| formula | space group | system | experiment | method | result |
|---|---|---|---|---|---|
| CaRu2Be3 | P6/mmm | - | - | r2SCAN | volume 13.5 Å³/atom |
| hexagonal Al3Pd2Th | P6/mmm | - | - | r²SCAN+rVV10 | net magnetic moment 0.00 μB/atom |
| hexagonal Ir2AcB2 | P6_222 | (10-11)-oriented surface | - | PBE | surface energy 1.29 J/m2 |
| B2 rhodium aluminide | - | (210)-oriented surface | - | r2SCAN | surface energy 2.36 J/m2 |
| monoclinic Ba2SiSe4 | P2_1/m | - | - | r²SCAN+rVV10 | formation energy -1.72 eV/atom |
| orthorhombic BaAlO4B | Pccn | - | - | r²SCAN, with faces that a learned potential relaxed and DFT didn't | formation energy of a 5 nm particle, from slabs that a learned potential relaxed and DFT didn't -3.020 eV per atom |
| orthorhombic BiPb4Th | Cmcm | - | - | r²SCAN+rVV10 | density 11.42 g/cm³; energy above competing phases 76 meV/atom; cohesive energy 3.77 eV/atom; states at Fermi level 0.55 per eV per atom |
| monoclinic PdIrMo | P2/m | - | - | r2SCAN | density 14.76 g/cm³; energy above competing phases 29 meV/atom; cohesive energy 5.84 eV/atom; states at Fermi level 0.75 per eV per atom |
| orthorhombic Pd4NaCsSi4 | Amm2 | - | - | r2SCAN | net magnetic moment 0.00 μB/atom |
| HfO2: polar orthorhombic HfO2 with 1 N, 1 Y and 1 H added, and 1 Hf and 1 O removed, in charge state −1, structure d9deef | - | - | - | Our DFT code (PBEsol) | energy from the start -0.98 eV |
| B1 cerium(III) nitride | - | - | density 7.89 g/cm³, cohesive energy 293 kcal/mol (six-coordinate structure) | r²SCAN+rVV10 | density 7.91 g/cm³; cohesive energy 6.32 eV/atom; states at Fermi level 0.899 per eV per atom |
| orthorhombic aluminum oxide bromide | Pmmn | - | - | r2SCAN | electronic permittivity by r2SCAN 3.35 |
| BN: monolayer hexagonal BN with 2 C and 1 Si added, and 1 B and 1 N removed, structure 1cf736 | - | - | - | Our DFT code (PBEsol) | energy from the start -3.03 eV |
| ZnTe co-doped with 10^20.28 cm⁻³ P and 10^20.5 cm⁻³ Be and grown at 1000 °C with an anion share of 0.4 | - | - | - | VASP (PBEsol with hybrid band edges) | log10 of the holes per cm³ 20.17; log10 of the compensating charge per cm³ 19.56; supersaturation 0.525 eV |
| stillwellite-type calcium borophosphate | - | - | density 3.15 g/cm³ (trigonal, X-ray density) | r2SCAN | density 3.16 g/cm³; energy above competing phases -11 meV/atom; cohesive energy 6.11 eV/atom |
| monoclinic Ge3As2 | C2/m | - | - | r2SCAN | net magnetic moment 0.00 μB/atom |
| monoclinic Pb2IBr5 | Pc | - | - | HSE06 | theoretical least direct gap 2.78 eV |
| RbYNi4As4 | P4/nmm | - | - | r2SCAN | density 6.26 g/cm³; energy above competing phases 36 meV/atom; cohesive energy 4.12 eV/atom; states at Fermi level 0.48 per eV per atom |
| tetragonal ScBa2LiSi2 | P-4m2 | (001)-oriented surface | - | r²SCAN+rVV10 | work function 1.95 eV |
| Si: the Si(001) surface with 6 F added, structure 2e3b1e | - | - | - | r2SCAN | energy from the start -0.56 eV |
| orthorhombic Ni2Th2CmN5 | Immm | - | - | r2SCAN | formation energy -1.17 eV/atom |
| tetragonal Ti2Ca2O5Cl2 | I4/mmm | (001)-oriented surface | - | band alignment in G0W0 (on r²SCAN's bands) | ionisation energy by G0W0 7.79 eV; electron affinity by G0W0 at the most stable face 3.82 eV |
| crystal of WS2 grown at anion share 0.9 and a temperature of 1100 °C, with niobium doping of 10^20 per cm³ | - | - | - | VASP (PBEsol) | log10 of the holes per cm³ 20.00; supersaturation -0.682 eV |
| TON-SiO2 (8 –CF2– linkers) | - | - | - | r²SCAN-D4 | stiffness under even strain 48.2 GPa; binding of H2O 35.1 kJ/mol |
| NV defect in diamond (charge state −1, back Si) with strain components (0, −1, −0.5) in percent | - | - | - | Our DFT code (PBE, 216 sites) | zero-field splitting D 2229 MHz; rhombic splitting E 27.4 MHz; dipolar coupling b of ¹³C at C1 24.0 MHz |
| trigonal Th4Na2P5 | P-3m1 | (0001)-oriented surface | - | r²SCAN+rVV10 | work function 1.73 eV |
| KVO2(OH)2 | P212121 | - | - | r2SCAN | electron self-trapping energy 1.61 eV; depth of the self-trapped electron's level 3.54 eV; depth of the level of an electron self-trapped on V 3.54 eV |
| tetragonal Pd2NpSi2 | I4/mmm | - | - | r2SCAN | net magnetic moment 0.00 μB/atom |
| tetragonal YLiRb2Cl6 | I4/m | - | - | r²SCAN+rVV10 | density 2.97 g/cm³; energy above competing phases -1 meV/atom; cohesive energy 4.02 eV/atom |
| Co3V (L12) at V richness 0 | - | - | - | VASP (PBEsol) | mean surface energy 3.16 J/m²; spread of the work function 422 meV; mean surface stress 1.47 N/m |
| rhombohedral AcLiTe2 | R-3m | - | - | r²SCAN+rVV10 | net magnetic moment 0.00 μB/atom |
| tetragonal RuAcSb2 | P4/nmm | - | - | r2SCAN | net magnetic moment 0.00 μB/atom |